formula	symmetry	system	functional	result
MgZn4Se2Te3	R3m, No. 160	-	HISS	computed energy gap 1.97 eV
V2Si	I4/mcm, No. 140	-	DFT (LDA)	formation enthalpy -0.45 eV/atom
Ta3In	P4/mmm	+0.8% uniaxial strain along [001]	PET-OMAD-S (machine-learned potential)	V/N 18.4 A^3/atom
CuAgCoBr4	I-4, No. 82	+3% uniaxial strain along [110], other dimensions held	DFT-HSE06	magnetic moment 0.43 μB per atom
HfPt2Ga	P6_3/mmc, No. 194	+0.75% biaxial strain in the (11-20) plane	DFT-HSE06	density of electronic states g(E) within roughly 0.2 eV on either side of the Fermi level 0.302 states/eV per atom; strain energy 1.952 meV/atom; ⟨σ∥⟩ (tension positive) 2.408 GPa
Cu3Al	P4/mmm, No. 123	-	DFT-r2SCAN	ρab (phonon-limited, 300 K) 4.006 uOhm cm; phonon-limited resistivity along the c axis at 300 K 4.134 uOhm cm; electron-phonon coupling strength λ 0.283; conduction-electron mean free path at 300 K 18.63 nm
Zr2V2CN3	Cmmm, No. 65	-	DFT-PBEsol	density of electronic states g(E) within roughly 0.2 eV on either side of the Fermi level 0.536 states/eV per atom; isotropic shear modulus μ (Hill approximation) 166.4 GPa; polycrystalline Young's modulus (Hill) 412.5 GPa; ν (Hill average) 0.239; speed of sound (longitudinal, polycrystalline) 8.528 km s⁻¹; shear sound speed (polycrystalline) 4.994 km s⁻¹
RbBiTe2	R-3m, No. 166	-	WC	V/N 37.7 A^3/atom